{"formula": "SiO2(101) (α-cristobalite, single SiOH: 4.9 nm⁻²)", "case": "Cl atom (in C2H6ClO3Si; bonded to Si) of the adsorbed product of the step O-SiMe2Cl* + O3 → O-SiMeCl(OOOMe)* (earlier: SiMe2Cl2 binds at O-H and loses Cl as HCl), coverage 0.61 per nm²", "xc": "r²SCAN ΔSCF on r²SCAN+rVV10 geometries", "remark": "not checked against measurements; the product may have lower forms", "core-level Cl 2p3/2 binding-energy shift (relative to Cl bonded to Si in gaseous SiMe2Cl2) [eV]": -0.24, "initial-state part of the Cl 2p3/2 shift (relative to Cl bonded to Si in gaseous SiMe2Cl2) [eV]": 0.40, "final-state (screening) part of the Cl 2p3/2 shift (relative to Cl bonded to Si in gaseous SiMe2Cl2) [eV]": -0.64}
{"formula": "NH2/H-terminated AlN(10-10) (one NH2 on each top-layer Al, one H on each top-layer N)", "case": "Cl atom (bonded to Al; accepting 2 H bonds from N) of intact adsorbed AlMe2Cl, coverage 1.08 per nm²", "xc": "HSE06 ΔSCF on r²SCAN+rVV10 geometries", "remark": "not checked against measurements", "Cl 2p3/2 chemical shift referenced to Cl bonded to Al in gas-phase DMAC (dimethylaluminum chloride) [eV]": -2.39}
{"formula": "bare Cu(100) surface", "case": "Cl atom (bonded to 4 Cu of the surface) of adsorbed atomic Cl, coverage 0.99 per nm²", "xc": "r²SCAN ΔSCF on r²SCAN+rVV10 geometries", "remark": "not checked against measurements", "ΔBE(Cl 2p3/2) vs. Cl bonded to H in HCl(g) (adsorbate-free surface work function Φ added) [eV]": -4.11, "Cl 2p3/2 BE shift, initial-state part (adsorbate-free surface WF added, reference: Cl bonded to H in gas-phase HCl) [eV]": 0.29, "Cl 2p3/2 BE shift due to final-state effects, referenced to Cl bound to H in HCl vapor (WF of the adsorbate-free surface added to the BE) [eV]": -4.40}
{"formula": "bare Si(111), with adatoms and rest atoms (2×2)", "case": "Cl atom (in ClMoO2; bonded to Mo) of reacted MoO2Cl2 (split into ClMoO2 (on Si) and Cl (on Si)), coverage 0.65 per nm²", "xc": "PBEsol ΔSCF on r²SCAN+rVV10 geometries", "remark": "not checked against measurements; the real surface's full reconstruction is left out; other products may be lower", "Cl 2p3/2 XPS chemical shift referenced to the Cl atom bonded to Mo in the free MoO2Cl2 molecule [eV]": -3.06}
{"formula": "hydroxylated (0001) surface of hexagonal La2O3 with 10.0 OH groups per nm²", "case": "Cl atom (bonded to Mo; accepting an H bond from O) of intact adsorbed MoO2Cl2, coverage 0.83 per nm²", "xc": "PBEsol ΔSCF on r²SCAN+rVV10 geometries", "remark": "not checked against measurements; one of several forms of this termination; the surface is metastable, as it has a lower form; partly dissociated, with a bond stretched by over 18%; a bond of the surface opens; a little less sure, as it converged slowly", "Cl 2p3/2 XPS chemical shift referenced to the Cl atom bonded to Mo in the free MoO2Cl2 molecule [eV]": -4.42}
{"formula": "zinc-blende ZnS(110) with 1 H2S per top Zn (⅓ dissociated into SH and H)", "case": "Cl atom (in Cl4Hf; bonded to Hf; Cl-Hf 2.34 Å; one of 2 alike) of reacted HfCl4 (turned into Cl4H2HfS (with H2S from the slab, on S and Zn)), coverage 0.82 per nm²", "xc": "HSE06 ΔSCF on r²SCAN+rVV10 geometries", "remark": "not checked against measurements; the surface is metastable, as it has a lower form; other products may be lower", "Cl 2p3/2 XPS chemical shift referenced to the Cl atom bonded to Hf in the free HfCl4 molecule [eV]": -2.54}
{"formula": "bare CoSi2(111), ending in a Si-Co-Si trilayer", "case": "Cl atom (bonded to Mo, and to Si of the surface; one of 2 alike) of intact adsorbed MoCl5, coverage 0.91 per nm²", "xc": "r²SCAN ΔSCF on r²SCAN+rVV10 geometries", "remark": "not checked against measurements; at best metastable, as a reacted form is lower", "ΔBE(Cl 2p3/2) vs. Cl bonded to H in HCl(g) (adsorbate-free surface work function Φ added) [eV]": -3.17, "Cl 2p3/2 BE shift, initial-state part (adsorbate-free surface WF added, reference: Cl bonded to H in gas-phase HCl) [eV]": 0.96, "Cl 2p3/2 BE shift due to final-state effects, referenced to Cl bound to H in HCl vapor (WF of the adsorbate-free surface added to the BE) [eV]": -4.13}
{"formula": "W(110), with half a layer of O in threefold hollows (2×1)", "case": "Cl atom (in Cl3Hf; bonded to Hf, and to 2 W of the surface) of the adsorbed product of the step HfCl4 → HfCl3* + Cl*, coverage 0.88 per nm²", "xc": "RPBE ΔSCF on r²SCAN+rVV10 geometries", "remark": "not checked against measurements; the product may have lower forms", "ΔBE(Cl 2p3/2) vs. Cl bonded to Hf in HfCl4(g) (adsorbate-free surface work function Φ added) [eV]": -2.17}
{"formula": "bare Ge(100), with buckled dimers (p(2×2))", "case": "Cl atom (in Cl3Si; bonded to Si; one of 6 alike) of the adsorbed product of the step Si2Cl6 → SiCl3* + SiCl3* (SiCl3 = trichlorosilyl), coverage 0.78 per nm²", "xc": "HSE06 ΔSCF on r²SCAN+rVV10 geometries", "remark": "not checked against measurements; the product may have lower forms", "Cl 2p3/2 XPS chemical shift referenced to the Cl atom bonded to Si in the free Si2Cl6 molecule [eV]": -2.20}
{"formula": "bare Co(0001) surface", "case": "Cl atom (bonded to W, and to Co of the surface) of intact adsorbed WCl5, coverage 1.19 per nm²", "xc": "RPBE ΔSCF on r²SCAN+rVV10 geometries", "remark": "not checked against measurements", "ΔBE(Cl 2p3/2) vs. Cl bonded to H in HCl(g) (adsorbate-free surface work function Φ added) [eV]": -3.80}
{"formula": "hydroxyl-covered α-Al2O3(0001) bearing 5.1 bridging and 5.1 terminal OH per nm²", "case": "Cl atom (bonded to Al of the surface; accepting an H bond from O) of reacted SiH2Cl2 (split into ClH3OSi (with OH from the slab, with no bond to the surface) and Cl (on Al)), coverage 0.73 per nm²", "xc": "HSE06 ΔSCF on r²SCAN+rVV10 geometries", "remark": "not checked against measurements; other products may be lower", "Cl 2p3/2 XPS chemical shift referenced to the Cl atom bonded to Si in the free SiH2Cl2 molecule [eV]": -1.85}
{"formula": "hydroxylated monoclinic HfO2(-111), with 2.3 terminal OH and 2.3 bridging OH per nm²", "case": "Cl atom (bonded to S, and to Hf of the surface) of intact adsorbed SOCl2, coverage 0.76 per nm²", "xc": "r²SCAN ΔSCF on r²SCAN+rVV10 geometries", "remark": "not checked against measurements; partly dissociated, with a bond stretched by over 18%; at best metastable, as a reacted form is lower", "Cl 2p3/2 XPS chemical shift referenced to the Cl atom bonded to S in the free SOCl2 molecule [eV]": -3.04, "initial-state contribution to the chlorine 2p3/2 chemical shift from chlorine bonded to sulfur in SOCl2 vapour [eV]": -1.48, "final-state effect on the Cl 2p3/2 core-electron binding energy shift from Cl bonded to S in gaseous SOCl2 [eV]": -1.56}
{"formula": "hydroxylated (0001) slab of wurtzite ZnO (bridging OH: 5.6 nm⁻²)", "case": "Cl atom (bonded to B, and to Zn of the surface; one of 2 alike) of intact adsorbed BCl3, coverage 0.92 per nm²", "xc": "HSE06 ΔSCF on r²SCAN+rVV10 geometries", "remark": "not checked against measurements; the slab has an unscreened polarization field; at best metastable, as a reacted form is lower; a bond of the surface opens", "Cl 2p3/2 XPS chemical shift referenced to the Cl atom bonded to B in the free BCl3 molecule [eV]": -5.24}
{"formula": "bare (101) surface of anatase TiO2", "case": "Cl atom (bonded to Al, and to Ti of the surface; one of 2 alike) of intact adsorbed AlCl3, coverage 0.86 per nm²", "xc": "HSE06 ΔSCF on r²SCAN+rVV10 geometries", "remark": "not checked against measurements", "Cl 2p3/2 XPS chemical shift referenced to the Cl atom bonded to Al in the free AlCl3 molecule [eV]": -1.90}
{"formula": "hydroxylated β-Ga2O3(010), with 5.8 terminal OH and 5.8 bridging OH per nm²", "case": "Cl atom (in Cl3Ti; bonded to Ti; one of 2 alike) of the adsorbed product of the step O-H* + TiCl4 → O-TiCl3* + HCl, coverage 0.73 per nm²", "xc": "HSE06 ΔSCF on r²SCAN+rVV10 geometries", "remark": "not checked against measurements; the product may have lower forms", "Cl 2p3/2 XPS chemical shift referenced to the Cl atom bonded to Ti in the free TiCl4 molecule [eV]": -2.41}
{"formula": "(2×2) phase of fcc-site O on Ir(111) at 1/4 ML coverage", "case": "Cl atom (bonded to Nb, and to Ir of the surface; one of 2 alike) of intact adsorbed NbCl5, coverage 0.98 per nm²", "xc": "RPBE ΔSCF on r²SCAN+rVV10 geometries", "remark": "not checked against measurements; partly dissociated, with a bond stretched by over 18%; at best metastable, as a reacted form is lower; a bond of the surface opens", "ΔEB(Cl 2p3/2) + Φ(adsorbate-free surface), relative to the average over 5 Cl bonded to Nb in gaseous NbCl5 [eV]": -2.41}